When La5PdTe2 [Pbam] is calculated with r2SCAN+rVV10, the nearest neighbours (La–Pd) is 2.87 Å and the nearest neighbours (La–Te) is 3.32 Å.

We ran r2SCAN+rVV10 on CaAs2I8 [P-1] and found that its nearest neighbours (As–I) is 2.58 Å and its nearest neighbours (Ca–I) is 3.06 Å.

When Sc6Co5Ru [Immm] is calculated with r²SCAN, the nearest neighbours (Sc–Co) is 2.72 Å and the nearest neighbours (Sc–Ru) is 2.73 Å.

We ran r2SCAN+rVV10 on C13H12O2S2 [P21] and found that its nearest neighbours (C–H) is 1.08 Å, its nearest neighbours (C–O) is 1.23 Å, its nearest neighbours (C–C) is 1.39 Å and its nearest neighbours (C–S) is 1.74 Å.

When La3Zn4In7 [C2/m] is calculated with r²SCAN, the nearest neighbours (Zn–In) is 2.63 Å and the nearest neighbours (La–Zn) is 3.27 Å.

When CsNaSnF6 [Pbcn] is calculated with r²SCAN, the nearest neighbours (Sn–F) is 1.97 Å, the nearest neighbours (Na–F) is 2.22 Å and the nearest neighbours (Cs–F) is 3.00 Å.

When C22H12N6NiS4 [P-1] is calculated with r2SCAN+rVV10, the nearest neighbours (N–H) is 1.03 Å, the nearest neighbours (C–H) is 1.08 Å, the nearest neighbours (C–N) is 1.16 Å, the nearest neighbours (C–C) is 1.37 Å, the nearest neighbours (C–S) is 1.71 Å and the nearest neighbours (Ni–S) is 2.14 Å.

We ran r²SCAN on Cu2ZrTeSe2 [C2/m] and found that its nearest neighbours (Cu–Se) is 2.40 Å, its nearest neighbours (Zr–Se) is 2.55 Å and its nearest neighbours (Cu–Te) is 2.59 Å.

When SrMg2Ir4Si4 [I-42m] is calculated with r²SCAN, the nearest neighbours (Ir–Si) is 2.28 Å, the nearest neighbours (Mg–Ir) is 2.83 Å and the nearest neighbours (Sr–Si) is 3.16 Å.

We ran r²SCAN on Ti3Mn2Au [P4/mmm] and found that its nearest neighbours (Ti–Mn) is 2.65 Å and its nearest neighbours (Ti–Au) is 2.85 Å.

We ran r²SCAN on Ca2IrZn2 [C2/m] and found that its nearest neighbours (Ir–Zn) is 2.48 Å and its nearest neighbours (Ca–Ir) is 3.00 Å.

When La4CoBi [C2/m] is calculated with r²SCAN, the nearest neighbours (La–Co) is 2.51 Å and the nearest neighbours (La–Bi) is 3.50 Å.

When MgSc2Ta3N6 [C2/m] is calculated with r²SCAN, the nearest neighbours (Ta–N) is 2.14 Å, the nearest neighbours (Mg–N) is 2.15 Å and the nearest neighbours (Sc–N) is 2.19 Å.

We ran r²SCAN on YSc [P-3m1] and found that its nearest neighbours (Sc–Sc) is 3.27 Å and its nearest neighbours (Y–Sc) is 3.44 Å.

We ran r2SCAN+rVV10 on CaAgSeI [R-3m] and found that its nearest neighbours (Ag–Se) is 2.73 Å, its nearest neighbours (Ca–Se) is 2.96 Å and its nearest neighbours (Ca–I) is 3.11 Å.

When half-Heusler TiRhSb is calculated with r²SCAN, the nearest neighbours (Rh–Sb) is 2.64 Å and the nearest neighbours (Ti–Rh) is 2.64 Å.

We ran r2SCAN+rVV10 on Tl5I2Br3 [C2/m] and found that its nearest neighbours (Tl–Br) is 3.17 Å and its nearest neighbours (Tl–I) is 3.50 Å.

When Zr3CuZn2 [P4/mmm] is calculated with r²SCAN, the nearest neighbours (Zr–Cu) is 2.83 Å and the nearest neighbours (Zr–Zn) is 2.87 Å.

When Sc5Mn [C2/m] is calculated with r²SCAN, the nearest neighbours (Sc–Mn) is 2.86 Å and the nearest neighbours (Sc–Sc) is 3.13 Å.

When Cs3Rb2(O2)4 [C2/m] is calculated with r2SCAN+rVV10, the nearest neighbours (O–O) is 1.33 Å, the nearest neighbours (Rb–O) is 2.72 Å and the nearest neighbours (Cs–O) is 2.95 Å.

When Rh2CrSi [I4/mmm] is calculated with r²SCAN, the nearest neighbours (Rh–Cr) is 2.60 Å and the nearest neighbours (Rh–Si) is 2.60 Å.

We ran r²SCAN on Ti5SiB2 [I4/mcm] and found that its nearest neighbours (B–B) is 1.88 Å, its nearest neighbours (Ti–B) is 2.35 Å and its nearest neighbours (Ti–Si) is 2.62 Å.

When NbPdTe5 [Pnma] is calculated with r2SCAN+rVV10, the nearest neighbours (Pd–Te) is 2.68 Å and the nearest neighbours (Nb–Te) is 2.85 Å.

When NaInHfF6 [P-31c] is calculated with r²SCAN, the nearest neighbours (Hf–F) is 2.01 Å, the nearest neighbours (Na–F) is 2.30 Å and the nearest neighbours (In–F) is 2.78 Å.